Simulation summary

Ni$_4$PdPt$_3$ (P4mm) by PBEsol+DMFT => largest persistent d-electron local moment in the paramagnet 0.504 Bohr magnetons, largest instantaneous d-shell magnetic moment 1.068 Bohr magnetons, mass enhancement factor 1.796
HfN$_2$Ti (R$\bar{3}$m), under 8 GPa by PBEsol => cell volume per atom 10 Å³/atom
HfMoO$_8$TiZr (P222), +1.6% strain applied along the [010] axis by HSE06 => cell volume per atom 11 Å³/atom
HfS$_8$Sn$_2$Zr (C2/m) by PBEsol (remark: doubtful: the result may have an error that comes from the set-up or the analysis) => CBM effective mass 0.28 mₑ
O$_6$SnSr$_2$Ti (P4/mmm) by PBEsol (remark: doubtful) => m$_h$* (harmonic average over directions) 1.071 mₑ
Y2HfIr3 (P4/mmm) by LDA => density of states N(E) averaged over approximately E$_F$ ± 0.2 eV 0.439 states/eV per atom
O (Cmme) by r²SCAN+D3(BJ) (remark: doubtful) => cell volume per atom 12 Å³/atom
CaKO$_6$Ta$_2$ (Fm$\bar{3}$m) by MACE-MPA-0 (machine-learned potential) => cell volume per atom 13 Å³/atom